Calculated properties

Q: What does r2SCAN+rVV10 give for a (015) slab of Pt2Mo [Immm, #71]?
A: The E_vac − EF is 5.3 eV.

Q: What does DFT-r2SCAN give for a (20-1) slab of CoMgSrN2 [C2/m, #12]?
A: The E_vac − EF is 1.7 eV.

Q: What does DFT-r2SCAN give for a (0001) slab of Al2Co2Si [P-3m1, #164] (treated as non-magnetic)?
A: The E_vac − EF is 4.4 eV.

Q: What does r2SCAN+rVV10 give for a (01-18) slab of In3Sr4Li [R-3m, #166]?
A: The E_vac − EF is 3.1 eV.